gaseous AlMe2(OMe2), name: (dimethyl ether)dimethylaluminium by ωB97M-V//ωB97X-D3(BJ) (remark: not checked against measurements) => adiabatic electron affinity (anion is a weakly bound complex of fragments) 0.46 eV
gaseous SiHFClBr, name: bromochlorofluorosilane by ωB97M-V//ωB97X-D3(BJ) (remark: not checked against measurements) => adiabatic electron affinity 0.46 eV, anion vertical electron detachment energy (VEDE) 2.61 eV
gaseous InF3(CO), name: carbonyltrifluoroindium by CCSD(T)//ωB97X-D3(BJ) (remark: not checked against measurements; the ion is at best metastable) => adiabatic electron affinity 1.86 eV, anion vertical electron detachment energy (VEDE) 3.01 eV
gaseous ZnEt(tBu), name: (tert-butyl)(ethyl)zinc by r2SCAN-D4//ωB97X-D3(BJ) (remark: not checked against measurements; the ion is at best metastable) => adiabatic electron affinity -0.21 eV, anion vertical electron detachment energy (VEDE) 0.43 eV
gaseous TaF4(NMe3), name: tetrafluoro(trimethylamine)tantalum by ωB97M-V//ωB97X-D3(BJ) (remark: not checked against measurements) => adiabatic electron affinity (anion is a weakly bound complex of fragments) 0.93 eV
gaseous IrMe2, name: dimethyliridium by PBE0-D3(BJ)//ωB97X-D3(BJ) (remark: not checked against measurements; a ground state's spin is unsure) => adiabatic electron affinity 0.92 eV, anion vertical electron detachment energy (VEDE) 0.87 eV
gaseous WH2F3, name: trifluorodihydridotungsten by r2SCAN-D4//ωB97X-D3(BJ) (remark: not checked against measurements; a ground state's spin is unsure) => adiabatic electron affinity 2.05 eV, anion vertical electron detachment energy (VEDE) 2.36 eV
gaseous SnH(iPr), name: hydrido(isopropyl)tin by ωB97M-V//ωB97X-D3(BJ) (remark: not checked against measurements) => adiabatic electron affinity 1.02 eV
gaseous Se(SiH3)2, name: bis(silyl)selenium by PBE0-D3(BJ)//ωB97X-D3(BJ) (remark: not checked against measurements; the ion is at best metastable) => adiabatic electron affinity 0.11 eV, anion vertical electron detachment energy (VEDE) 1.90 eV
gaseous SiF(OtBu), name: (tert-butoxo)fluorosilicon by ωB97M-V//ωB97X-D3(BJ) (remark: not checked against measurements; the ion is at best metastable) => adiabatic electron affinity -0.18 eV
gaseous AlH2(NEtMe), name: (ethylmethylamido)dihydridoaluminium by ωB97M-V//ωB97X-D3(BJ) (remark: not checked against measurements; the ion is at best metastable) => adiabatic electron affinity -0.15 eV, anion vertical electron detachment energy (VEDE) 0.50 eV
gaseous GeH3(CF3), name: (trifluoromethyl)germane by CCSD(T)//ωB97X-D3(BJ) (remark: not checked against measurements; the ion is at best metastable) => adiabatic electron affinity -0.41 eV, anion vertical electron detachment energy (VEDE) 1.50 eV
gaseous SF5, name: sulfur pentafluoride by r2SCAN-D4//ωB97X-D3(BJ) (remark: this method's mean absolute error is over its lab check's limit) => adiabatic electron affinity 3.87 eV
gaseous Ir(OMe), name: methoxoiridium by PBE0-D3(BJ)//ωB97X-D3(BJ) (remark: not checked against measurements; a ground state's spin is unsure) => adiabatic electron affinity 1.29 eV
gaseous TiBr2, name: titanium dibromide by B2GP-PLYP-D3(BJ)//ωB97X-D3(BJ) (remark: not checked against measurements; a ground state's spin is unsure) => adiabatic electron affinity 1.35 eV, anion vertical electron detachment energy (VEDE) 1.54 eV
gaseous In(C5Me5), name: (pentamethylcyclopentadienyl)indium by PBE0-D3(BJ)//ωB97X-D3(BJ) (remark: not checked against measurements; the ion is at best metastable) => adiabatic electron affinity -0.12 eV, anion vertical electron detachment energy (VEDE) 0.24 eV